DFT results

[r2SCAN+rVV10] unsupported (001) nanosheet comprising 6 cationic layers of orthorhombic Pca21-HfO₂, polar axis c, with 1 × (Cl⁻ added on the positive face and H⁺ added on the negative face) per 26 Å² cell (remark: not checked against measurements): E_surf (mean of both faces, relative to the crystal and free HCl at 0 K) = 1.46 J/m2, relative energy (references: bulk monoclinic P21/c and free HCl, 0 K) = 441.4 meV per cation, energy of the parent bulk crystal relative to the bulk monoclinic (P21/c) phase = 44.8 meV per cation
[rev-vdW-DF2] palladium silicide (Pd₂Si) [P6̄2m], (202̄1)-oriented surface, outer planes as cut: Pd/Si/Pd/Pd2Si at depths of 0.0/0.1/0.4/0.5 Å (remark: not checked against measurements): E_surf (at mid-range chemical potentials) = 1.62 J/m2, E_surf (Si-poor limit) = 1.66 J/m2, E_surf (Si-rich limit) = 1.57 J/m2